At the r²SCAN level, Nb3Sr2KO9 (P-3m1, no. 164) shows a daylight through a 10 nm film of 98 %, a width of hyperbolic range of 0.00 eV and a mean interband ε2 from 800 to 2500 nm of 0.37.

At the r²SCAN level, YSr3B24 (Pmmm, no. 47) shows a daylight through a 10 nm film of 75 %, a width of hyperbolic range of 0.17 eV and a mean interband ε2 from 800 to 2500 nm of 5.2.

According to r2SCAN+rVV10, Zr2PS2 (R-3m, no. 166) has a daylight through a 10 nm film of 58 %, a width of hyperbolic range of 0.51 eV and a mean interband ε2 from 800 to 2500 nm of 6.4.

According to r²SCAN, hcp Cu (P63/mmc) has a daylight through a 10 nm film of 30 %, a width of hyperbolic range of 0.00 eV and a mean interband ε2 from 800 to 2500 nm of 0.97.

According to r2SCAN+rVV10, PtNa2Br5 (Cmcm, no. 63) has a daylight through a 10 nm film of 87 %, a width of hyperbolic range of 2.00 eV and a mean interband ε2 from 800 to 2500 nm of 0.16.

According to r²SCAN, BiCa2O4 (Pbam, no. 55) has a daylight through a 10 nm film of 91 %, a width of hyperbolic range of 0.38 eV and a mean interband ε2 from 800 to 2500 nm of 0.00.

According to r2SCAN+rVV10, Ba2SrLaS4 (P2/m) has a daylight through a 10 nm film of 94 %, a width of hyperbolic range of 0.00 eV and a mean interband ε2 from 800 to 2500 nm of 0.61.

According to r2SCAN+rVV10, Cs2ScTe3 (Cmcm) has a daylight through a 10 nm film of 84 %, a width of hyperbolic range of 1.43 eV and a mean interband ε2 from 800 to 2500 nm of 0.15.

According to r²SCAN, Sc2ON (C2/c, no. 15) has a daylight through a 10 nm film of 87 %, a width of hyperbolic range of 0.00 eV and a mean interband ε2 from 800 to 2500 nm of 7.5.

At the r2SCAN+rVV10 level, Tl3Se2O8 (R-3m, no. 166) shows a daylight through a 10 nm film of 91 %, a width of hyperbolic range of 0.52 eV and a mean interband ε2 from 800 to 2500 nm of 0.02.

According to r²SCAN, In2Sr3Ge2 (Immm, no. 71) has a daylight through a 10 nm film of 26 %, a width of hyperbolic range of 0.29 eV and a mean interband ε2 from 800 to 2500 nm of 10.

According to r²SCAN, HfScY2N4 (P2/m, no. 10) has a daylight through a 10 nm film of 94 %, a width of hyperbolic range of 0.00 eV and a mean interband ε2 from 800 to 2500 nm of 0.95.

At the r²SCAN level, Ir4Sc3Y (P4/mmm, no. 123) shows a daylight through a 10 nm film of 43 %, a width of hyperbolic range of 0.00 eV and a mean interband ε2 from 800 to 2500 nm of 52.

According to r2SCAN+rVV10, La6Si2SbTe3 (C2/m, no. 12) has a daylight through a 10 nm film of 45 %, a width of hyperbolic range of 0.00 eV and a mean interband ε2 from 800 to 2500 nm of 5.3.

At the r²SCAN level, MgY4Se5 (I4/m, no. 87) shows a daylight through a 10 nm film of 75 %, a width of hyperbolic range of 0.00 eV and a mean interband ε2 from 800 to 2500 nm of 22.

At the r²SCAN level, Sc2AsTe (R3m, no. 160) shows a daylight through a 10 nm film of 35 %, a width of hyperbolic range of 0.42 eV and a mean interband ε2 from 800 to 2500 nm of 5.9.

According to r²SCAN, BaAsTeO6 (P312, no. 149) has a daylight through a 10 nm film of 96 %, a width of hyperbolic range of 0.34 eV and a mean interband ε2 from 800 to 2500 nm of 0.00.

According to r²SCAN, ZrHf2YN4 (Imma, no. 74) has a daylight through a 10 nm film of 75 %, a width of hyperbolic range of 0.00 eV and a mean interband ε2 from 800 to 2500 nm of 15.

According to r²SCAN, Ni5S4 (I-42m, no. 121) has a daylight through a 10 nm film of 41 %, a width of hyperbolic range of 0.00 eV and a mean interband ε2 from 800 to 2500 nm of 42.

At the r²SCAN level, Na6Au2O (Fm-3m) shows a daylight through a 10 nm film of 75 % and a mean interband ε2 from 800 to 2500 nm of 15.

According to r²SCAN, Y6PSe2S3 (C2/m, no. 12) has a daylight through a 10 nm film of 79 %, a width of hyperbolic range of 0.00 eV and a mean interband ε2 from 800 to 2500 nm of 27.

According to r²SCAN, Mo2Ba2N5 (C2/m, no. 12) has a daylight through a 10 nm film of 59 %, a width of hyperbolic range of 0.59 eV and a mean interband ε2 from 800 to 2500 nm of 1.4.

At the r²SCAN level, Au2CaBa2 (P4/mbm, no. 127) shows a daylight through a 10 nm film of 51 %, a width of hyperbolic range of 0.00 eV and a mean interband ε2 from 800 to 2500 nm of 35.

At the r²SCAN level, YZr5N6 (C2/m) shows a daylight through a 10 nm film of 77 %, a width of hyperbolic range of 0.00 eV and a mean interband ε2 from 800 to 2500 nm of 10.

According to r2SCAN+rVV10, SnRbCs2Sb2 (Ibam, no. 72) has a daylight through a 10 nm film of 49 %, a width of hyperbolic range of 0.45 eV and a mean interband ε2 from 800 to 2500 nm of 3.1.

At the r²SCAN level, Cu2SeS (P-4m2) shows a daylight through a 10 nm film of 88 %, a width of hyperbolic range of 0.00 eV and a mean interband ε2 from 800 to 2500 nm of 13.

According to r²SCAN, ZnAuSr (P-6m2, no. 187) has a daylight through a 10 nm film of 36 %, a width of hyperbolic range of 0.00 eV and a mean interband ε2 from 800 to 2500 nm of 21.

According to r²SCAN, ReAcH9 (P63/mmc, no. 194) has a daylight through a 10 nm film of 62 %, a width of hyperbolic range of 1.05 eV and a mean interband ε2 from 800 to 2500 nm of 3.1.

According to r2SCAN+rVV10, GaMgRb2Sb2 (Ibam, no. 72) has a daylight through a 10 nm film of 40 %, a width of hyperbolic range of 0.56 eV and a mean interband ε2 from 800 to 2500 nm of 1.2.

At the r²SCAN level, Nb4TaSr2O9 (P4/mmm, no. 123) shows a daylight through a 10 nm film of 48 %, a width of hyperbolic range of 0.49 eV and a mean interband ε2 from 800 to 2500 nm of 7.4.

According to r²SCAN, Yb2Au (Pnma) has a daylight through a 10 nm film of 28 %, a width of hyperbolic range of 0.00 eV and a mean interband ε2 from 800 to 2500 nm of 38.

According to r2SCAN+rVV10, LaSr2Se3 (C2/m, no. 12) has a daylight through a 10 nm film of 90 %, a width of hyperbolic range of 0.00 eV and a mean interband ε2 from 800 to 2500 nm of 0.76.